| crystal | space group | theory | result |
|---|---|---|---|
| rhombohedral barium yttrium ruthenium oxide (Ba3YRuO6) | R-3c, no. 167 | HSE06 | calculated Eg (direct) 1.91 eV |
| cubic Re-Ni compound Re3Ni | Pm-3m, no. 221 | PBEsol | incompressibility 360 GPa |
| tetragonal GeNbSe | P4/nmm, no. 129 | r²SCAN | ρ 6.80 g cm⁻³; formation energy ΔEcp relative to the most competing phases 122 meV atom⁻¹; atomisation energy per atom 4.85 eV/atom; total DOS at the Fermi energy 0.42 per eV per atom |
| tetragonal cesium cobalt tin oxide (Cs2CoSnO4) | I-4, no. 82 | r²SCAN+U | shear modulus G 20 GPa; Young modulus 54 GPa |